Simulation summary

SrPbHf₂Se₆ [No. 38] by HSE06@PBE -> calculated minimum vertical band gap 1.291 eV
Cd₅MgS₅Se [No. 156] by LAK -> calculated minimum vertical band gap 1.880 eV
Al₂AsSb [No. 156] by GGA-PBE -> calculated minimum vertical band gap 0.282 eV
GeBi₂Te₄, 2D slab, uniaxially strained by +2% along a shortest lattice vector, transverse dimensions unchanged by GLLB-SC -> calculated minimum vertical band gap 1.732 eV